| Compound | Symmetry | Case | Theory | Remark | Result |
|---|---|---|---|---|---|
| Ta₄Nb₄CN₃ | No. 156 | neutral antisite C on the N sublattice (C_N) (site 3 of 3), 48 atoms per supercell, pure elements as reference | r²SCAN | - | formation energy E_f 0.51 eV |
| Ag₂AlGaSTe₃ | No. 1 | - | HSE06 | - | average distance between Al and its 4 nearest neighbours 2.537 Å |
| La₃SbO₃ | No. 12 | Ge replacing Sb (Ge_Sb), Ge doping level: 16.7% | PBEsol | doubtful | total magnetization of the cell 0.116 μ_B; maximum site-projected spin moment 0.024 μ_B |
| RbSr₂BiO₅ | No. 71 | - | r²SCAN | - | calculated maximum gap around the Fermi energy 1.813 eV; calculated occupied-unoccupied gap 1.813 eV |